| Formula | Space group | expt. | Theory | Result |
|---|---|---|---|---|
| W6TaGe | No. 140 | - | r2SCAN | calculated density 17.44 g cm⁻³; energy relative to competing phases 291 meV/atom; cohesive energy E_c 7.25 eV atom⁻¹; N(E_F) 0.47 per eV per atom |
| RhPt2O6 | No. 58 | - | r2SCAN | calculated density 10.24 g cm⁻³; energy relative to competing phases 12 meV/atom; cohesive energy E_c 4.48 eV atom⁻¹; N(E_F) 0.29 per eV per atom |
| InPt4Tm | No. 216 | - | r2SCAN | calculated density 16.39 g cm⁻³; energy relative to competing phases 115 meV/atom; N(E_F) 0.59 per eV per atom |
| PdNiK2F6 | No. 87 | - | PBE | calculated density 4.04 g cm⁻³; energy relative to competing phases 31 meV/atom; cohesive energy E_c 3.74 eV atom⁻¹ |
| Zn3Mn3GeAs2 | No. 38 | - | r2SCAN | calculated density 6.42 g cm⁻³; energy relative to competing phases 195 meV/atom; cohesive energy E_c 2.68 eV atom⁻¹; N(E_F) 0.38 per eV per atom |
| Rb2BaCrSe4 | Fmm2 | - | r2SCAN | calculated density 4.19 g cm⁻³; energy relative to competing phases 108 meV/atom; cohesive energy E_c 3.45 eV atom⁻¹ |
| BiGdBr6 | No. 146 | - | r2SCAN+rVV10 | calculated density 5.01 g cm⁻³; energy relative to competing phases 12 meV/atom; cohesive energy E_c 3.42 eV atom⁻¹ |
| Sr2CaBi2Cu2O8 | I4/mmm | density = 6.4 g/cm³ (2212) | r2SCAN | calculated density 6.82 g cm⁻³; cohesive energy E_c 4.54 eV atom⁻¹; N(E_F) 0.11 per eV per atom |
| C2 hydrogen hydrate (H2·H2O) | No. 92 | - | r2SCAN | calculated density 0.92 g cm⁻³; energy relative to competing phases 9 meV/atom; cohesive energy E_c 3.05 eV atom⁻¹ |
| D8₈ Mn5Si3 | - | density = 6.02 g/cm³ (hexagonal, theoretical density) | r2SCAN | calculated density 5.89 g cm⁻³; cohesive energy E_c 4.15 eV atom⁻¹; N(E_F) 0.35 per eV per atom |
| Tl4CsF5 | No. 85 | - | PBE | calculated density 6.73 g cm⁻³; energy relative to competing phases 5 meV/atom; cohesive energy E_c 3.36 eV atom⁻¹ |
| SrAlO4B | No. 174 | - | r2SCAN | calculated density 3.96 g cm⁻³; energy relative to competing phases 53 meV/atom; cohesive energy E_c 6.36 eV atom⁻¹ |